- the gas-phase dissociative electron attachment e⁻ + LaCp2Br → LaCp2⁻ + Br: PBE0-D3(BJ)//ωB97X-D3(BJ) (remark: not checked against measurements; a ground state's spin is unsure) thermochemical threshold energy at 0 K 4.24 eV
- gas-phase dissociative ionization e⁻ + Te(NHMe)(NEtMe) → Te(NEtMe)⁺ + NHMe + 2 e⁻: CCSD(T)//ωB97X-D3(BJ) (remark: not checked against measurements; a ground state's spin is unsure) thermochemical threshold energy at 0 K 9.31 eV
- gas-phase dissociative ionization e⁻ + ScCp2(SiH3) → ScCp2 + SiH3⁺ + 2 e⁻: r²SCAN-D4//ωB97X-D3(BJ) (remark: not checked against measurements) thermochemical threshold energy at 0 K 10.68 eV
- reaction Co(CF3)(CO)3(g) + e⁻ → Co(CO)3⁺(g) + CF3⁻(g) + e⁻: PBE0-D3(BJ)//ωB97X-D3(BJ) (remark: not checked against measurements; a ground state's spin is unsure) thermochemical threshold energy at 0 K 7.52 eV
- the gas-phase dissociative electron attachment e⁻ + SbMe2(OiPr) → SbMe(OiPr) + CH3⁻: CCSD(T)//ωB97X-D3(BJ) (remark: not checked against measurements) thermochemical threshold energy at 0 K 2.45 eV
- the gas-phase dissociative electron attachment e⁻ + SbH2(OtBu) → SbH2 + OtBu⁻: PBE0-D3(BJ)//ωB97X-D3(BJ) (remark: not checked against measurements) thermochemical threshold energy at 0 K 0.92 eV
- gas-phase dissociative electron attachment e⁻ + VCl3(NEt2) → VCl2(NEt2)⁻ + Cl: r²SCAN-D4//ωB97X-D3(BJ) (remark: not checked against measurements) thermochemical threshold energy at 0 K 2.19 eV
- the gas-phase ion-pair formation e⁻ + Ti(OMe)4(SMe2) → Ti(OMe)4⁻ + Me2S⁺ + e⁻: B2GP-PLYP-D3(BJ)//ωB97X-D3(BJ) (remark: not checked against measurements) thermochemical threshold energy at 0 K 8.75 eV
- gas-phase ion-pair formation e⁻ + MnCp(CO)(SMe2) → MnCp(SMe2)⁻ (as loosely held pieces) + CO⁺ + e⁻: r²SCAN-D4//ωB97X-D3(BJ) (remark: not checked against measurements) thermochemical threshold energy at 0 K 15.43 eV
- the gas-phase dissociative ionization e⁻ + SnMe3(NiPr2) → SnMe3⁺ + NiPr2 + 2 e⁻: PBE0-D3(BJ)//ωB97X-D3(BJ) (remark: not checked against measurements) thermochemical threshold energy at 0 K 8.81 eV
- gas-phase dissociative ionization e⁻ + CuCl(C2Me2) → CuCl⁺ + MeC≡CMe + 2 e⁻, C2Me2: 2-butyne: CCSD(T)//ωB97X-D3(BJ) (remark: not checked against measurements) thermochemical threshold energy at 0 K 12.08 eV
- the gas-phase ion-pair formation e⁻ + SnCl(NMe2) → SnCl⁻ + NMe2⁺ (rearranged) + e⁻: r²SCAN-D4//ωB97X-D3(BJ) (remark: not checked against measurements) thermochemical threshold energy at 0 K 7.17 eV
- gas-phase dissociative ionization e⁻ + TiH(iPr)3 → TiH(iPr)2⁺ + iPr + 2 e⁻: r²SCAN-D4//ωB97X-D3(BJ) (remark: not checked against measurements) thermochemical threshold energy at 0 K 7.70 eV
- gas-phase dissociative ionization e⁻ + SeMe(NHtBu) → SeMe + NHtBu⁺ (rearranged) + 2 e⁻: r²SCAN-D4//ωB97X-D3(BJ) (remark: not checked against measurements) thermochemical threshold energy at 0 K 7.14 eV
- electron-impact ionization of the gaseous pyridine adduct of Ru(CO)4 yielding the pyridine cation, neutral Ru(CO)4 and 2 electrons, py: pyridine: ωB97M-V//ωB97X-D3(BJ) (remark: not checked against measurements) thermochemical threshold energy at 0 K 10.15 eV
- gas-phase dissociative electron attachment e⁻ + CoCp(OH2) → Co(OH2)⁻ (as loosely held pieces) + Cp: CCSD(T)//ωB97X-D3(BJ) (remark: not checked against measurements; some of this molecule's thresholds have a large triples correction) thermochemical threshold energy at 0 K 2.92 eV